1. Y2MgPdO6 [R-3]: r²SCAN + spin-orbit coupling energy separation of the spin-split valence bands 0.00 meV, VB spin-splitting coefficient α 0.00 eV Å, spin splitting ΔCB 0.00 meV, coefficient α of the linear-in-k spin splitting in the conduction band 0.00 eV Å
2. rhombohedral CaO24P6Ti4 [R-3]: r²SCAN + spin-orbit coupling energy separation of the spin-split valence bands 0.00 meV, VB spin-splitting coefficient α 0.00 eV Å, spin splitting ΔCB 0.00 meV, coefficient α of the linear-in-k spin splitting in the conduction band 0.00 eV Å